Computed values

r²SCAN ΔSCF on r²SCAN+rVV10 geometries gives an I atom (bonded to 2 Hf of the surface) of reacted TiI4 (split into I3Ti (on Hf and O) and I (on Hf)) on bare monoclinic HfO2(-111) (coverage 0.76 per nm²) (remark: not checked against measurements; other products may be lower) a core-level I 3d5/2 binding-energy shift (relative to I bonded to Ti in gaseous titanium tetraiodide) of -2.11 eV, an initial-state part of the I 3d5/2 shift (relative to I bonded to Ti in gaseous titanium tetraiodide) of -1.26 eV and a final-state (screening) part of the I 3d5/2 shift (relative to I bonded to Ti in gaseous titanium tetraiodide) of -0.85 eV.

RPBE ΔSCF on r²SCAN+rVV10 geometries predicts that an I atom (bonded to Si, and to Si and Co of the surface; one of 2 alike) of intact adsorbed SiI4 on uncovered (111) face of CoSi2 with a terminal silicon–cobalt–silicon trilayer (at a coverage of 0.91/nm²) (remark: not checked against measurements; at best metastable, as a reacted form is lower) has a BE(I 3d5/2) + Φ(adsorbate-free surface) − BE(I 3d5/2, I bonded to Si in SiI4 gas) of -1.56 eV.

r²SCAN ΔSCF on r²SCAN+rVV10 geometries gives an I atom (in H2ISi; bonded to Si; accepting 2 H bonds from O) of reacted SiH2I2 (split into H2ISi (on O) and I (on Ti)) on anatase TiO2(001) hydroxylated to 4.7 terminal OH groups/nm² (at a coverage of 0.78/nm²) (remark: not checked against measurements; the real surface's full reconstruction is left out; other products may be lower) an I 3d5/2 binding energy minus that of I bonded to Si in gaseous SiH2I2 of -1.25 eV, an I 3d5/2 binding-energy shift excluding final-state relaxation, relative to I bound to Si in gaseous SiH2I2 of -0.08 eV and a final-state contribution to the I 3d5/2 core-level shift relative to I bonded to Si in gas-phase SiH2I2 of -1.17 eV.

PBEsol ΔSCF on r²SCAN+rVV10 geometries predicts that an I atom (bonded to Si, and to Zr of the surface; accepting 2 H bonds from O) of intact adsorbed SiH2I2 on hydroxylated monoclinic ZrO2(-111), with 4.5 bridging OH per nm² (coverage 0.75 per nm²) (remark: not checked against measurements; at best metastable, as a reacted form is lower; a bond of the surface opens) has an I 3d5/2 binding energy minus that of I bonded to Si in gaseous SiH2I2 of -2.94 eV.